First-principles data

r2SCAN+rVV10 predicts that ZnScInTe3 in Pnma has a density of 5.85 g/cm³.
DFT (r2SCAN) predicts that Ag2ZrF8 in P-3m1 (remark: elastically unstable) has a density of 4.60 g/cm³.
DFT (r2SCAN) gives La4IrAu in P21/m a density of 8.53 g/cm³.
r2SCAN+rVV10 gives La3GeS6 in Cmc21 a density of 4.29 g/cm³.
DFT (r2SCAN) predicts that hexagonal K-Ag compound K2Ag in P6/mmm, #191 has a density of 2.72 g/cm³.
DFT (r2SCAN) predicts that tetragonal lanthanum rhodium antimonide La5Rh2Sb in I4/mcm, #140 has a density of 7.32 g/cm³.
r2SCAN+rVV10 gives orthorhombic silver sulfide Ag2S3 in Fdd2, #43 a density of 4.64 g/cm³.
DFT (r2SCAN) gives orthorhombic La2SbS5Br in Pnma, #62 a density of 4.77 g/cm³.
DFT (r2SCAN) predicts that tetragonal Ba-Ag-Al-Sn compound BaAgAlSn2 in I-4m2, #119 has a density of 6.24 g/cm³.
DFT (r2SCAN) predicts that tetragonal Ba-Pd-In-Sn compound Ba2Pd4In3Sn in P-4m2, #115 has a density of 7.83 g/cm³.
DFT (r2SCAN) predicts that orthorhombic titanium germanide Ti3Ge in Pmmn, #59 has a density of 5.61 g/cm³.
r2SCAN+rVV10 gives tetragonal BaSbSe2F in P4/nmm, #129 a density of 5.60 g/cm³.
r2SCAN+rVV10 predicts that triclinic C15H12N4 in P-1, #2 has a density of 1.39 g/cm³.
r2SCAN+rVV10 gives C12H6Br4 in C2/c a density of 2.51 g/cm³.
DFT (r2SCAN) gives Pt2CuZn3 in P-3m1 (remark: elastically unstable) a density of 13.1 g/cm³.
r2SCAN+U predicts that orthorhombic Ni5MnO4(BO3)2 in Pmc21, #26 has a density of 5.28 g/cm³.